- trigonal GaInPAs [P3m1], -2% strain applied along the [0001] axis: PBEsol average Poisson strain 0.443 %
- trigonal GeSi3C3Sn [P3m1], +1.6% strain applied along the [11-20] axis: PBE average Poisson strain -0.313 %